{"formula": "orthorhombic MnCoSi", "sg": "Pnma", "xc": "r2SCAN", "density [g/cm³]": 6.54, "energy above competing phases [meV/atom]": -12, "cohesive energy [eV/atom]": 4.66, "states at Fermi level [per eV per atom]": 0.20}
{"formula": "Na₄Ca₂MgGe₂N₆", "sg": "No. 12", "xc": "r2SCAN", "density [g/cm³]": 3.52, "energy above competing phases [meV/atom]": 36, "cohesive energy [eV/atom]": 3.63}
{"formula": "Hf₄C₃", "sg": "No. 12", "xc": "r2SCAN", "density [g/cm³]": 12.56, "energy above competing phases [meV/atom]": 128, "cohesive energy [eV/atom]": 7.76, "states at Fermi level [per eV per atom]": 0.28}
{"formula": "NaCl-type praseodymium nitride", "xc": "r2SCAN+rVV10", "density [g/cm³]": 7.32, "energy above competing phases [meV/atom]": -249, "experiment": "density = 7.49 g/cm³ (cubic, theoretical density)"}